DFT results

DFT-r2SCAN run on Ni9Pt4SiTe25 (space group P3) finished: mean atomic volume = 24.1 A^3/atom
DFT-r2SCAN run on cubic MgNi6SnN2 (space group Fm-3m) finished: mean atomic volume = 11.1 A^3/atom